Calculated properties

[PBEsol with the dimer method] Al recoil in GaAs under +2.5% strain: barrier against return = 0.408 eV
[PBEsol with the dimer method] Cd recoil in GaP under +1.5% strain: barrier against return = 0.179 eV
[PBEsol with the dimer method] Hg recoil in GaP under −2% strain: barrier against return = 0.0861 eV